r²SCAN on r²SCAN+rVV10 geometries gives a surface Ru atom (bonded to H and 9 Ru, and to C of the adsorbate; level with the adsorbate-free surface's top heavy atom; one of 4 alike) beside intact adsorbed HfCp2Me2 on clean Ru(0001) (coverage 0.99 per nm²) (remark: partly dissociated, with a bond stretched by over 18%) an atoms-in-molecules (AIM) charge on Ru in the ground state of 0.03 e, a final-state Bader charge of Ru, including the core-hole charge of -0.25 e and a max–min spread in initial-state Ru 3d5/2 chemical shifts among like atoms of 0.08 eV.